| formula | space group | case | theory | remark | result |
|---|---|---|---|---|---|
| Lu5BiSe4 | Immm | on the lattice of Sc5BiSe4 | r²SCAN | - | average distance from each atom to its closest neighbor 2.743 Å; mean distance between the lutetium site and the 6 closest atoms 2.792 Å |
| ZrNI | - | 2D slab, on the lattice of UNI | GGA-PBEsol | - | average distance from each atom to its closest neighbor 2.543 Å; separation of the outermost nuclei along the surface normal 5.794 Å; mean distance between the zirconium site and the 4 closest atoms 2.137 Å |
| NiAu2Cu5 | Pmmm | on the lattice of NiZn2Cu5 | r²SCAN | - | average distance from each atom to its closest neighbor 2.521 Å; mean distance between the gold site and the 12 closest atoms 2.555 Å |
| Sn3Hg3S2Te4 | P4mm | on the lattice of Pb3Sn3S2Te4 | GGA-PBEsol | - | average distance from each atom to its closest neighbor 2.826 Å; mean distance between the mercury site and the 6 closest atoms 3.109 Å |
| HfTaV2O6 | R3 | on the lattice of TiTaV2O6 | r²SCAN | - | average distance from each atom to its closest neighbor 2.018 Å; mean distance between the hafnium site and the 6 closest atoms 2.077 Å |
| MnHgSSe | Cm | on the lattice of HgZnSSe | HSE | - | average distance from each atom to its closest neighbor 2.473 Å; mean distance between the manganese site and the 4 closest atoms 2.460 Å |
| As | P4_2/mnm | - | rev-vdW-DF2 | doubtful | average distance from each atom to its closest neighbor 2.443 Å; lattice parameter a 3.921 Å; c lattice constant 5.412 Å; mean first-shell distance at the As site 2.443 Å |
| In2AlPAs2 | Pm | on the lattice of In2GaPAs2 | r²SCAN | - | average distance from each atom to its closest neighbor 2.504 Å; mean distance between the aluminum site and the 4 closest atoms 2.480 Å |